Calculated properties

O on N's site with added H near the interface of Al2O3 on GaN(0001) (6.2 Å into the GaN from interface 2, the N face, (000-1), of GaN against Al2O3) was studied in HSE06 hybrid DFT (remark: one site in one model; the passivant doesn't stay bonded at the defect; not checked against measurements), where its H binding energy, E$_F$ at the valence band top of GaN, reference interstitial H 5.1 Å into GaN, positive when bound equals -0.33 eV, its energy gained by moving H from an interstitial site 5.1 Å into GaN to the bound site, E$_F$ at the gap centre of GaN equals -0.33 eV and its E$_{bind}$(H) w.r.t. H_i 5.1 Å into GaN, positive if bound, E$_F$ at CBM(GaN) equals 0.89 eV.